Within rev-vdW-DF2, SiH2I2/CH3-covered tetragonal WSi2(112) (Si-terminated, 4.8 CH3/nm²) (lateral cell area: 1.24 nm²) is found to have a longest I-Si bond length within the adsorbate of 2.46 Å and a Si-H bond length within the adsorbate of 1.49 Å.